First-principles data

Ag$_{2}$PbGeTe$_{4}$ (space group No. 40) by r²SCAN => unit-cell parameter a 11.19 Å, lattice constant b 11.45 Å, unit cell dimension c 7.928 Å, density ρ 6.579 g/cm³, mean nearest-neighbour (NN) spacing 2.703 Å, shortest Pb–neighbor distance in the first coordination shell 3.135 Å